According to r²SCAN+rVV10//rev-vdW-DF2, SiICH2CHCH2(ads) → CH2CHCH2(ads) + SiI(ads) on mixed-terminated (Co/Si) CoSi(100) (remark: the same calculation in rev-vdW-DF2 missed its lab check; the slab's lower magnetic state isn't used) has an E_a from the adsorbed reactant of 1.01 eV.

According to rev-vdW-DF2, CH3NCH* dissociation to CH3N* and CH* on the silicon-terminated (021) surface of C49-phase TiSi2 (a < c < b setting) (remark: this method missed its lab check) has an E_a from the adsorbed reactant of 0.67 eV.